| Crystal | System | Method | Remark | Mean nearest-neighbour distance of vanadium [Å] | Shift of V away from its nominal lattice site [Å] | Average bond length of the replaced host atom before doping [Å] |
|---|---|---|---|---|---|---|
| 2H-MoS2 (P63/mmc) with V on 2% of the Mo sites (3.7×10²⁰ cm⁻³) | bulk layered crystal, periodic array of neutral dopants, at the undoped r2SCAN+rVV10 lattice, site symmetry -6m2 | r²SCAN+rVV10 | not checked against measurements | 2.351 | 0.00 | 2.405 |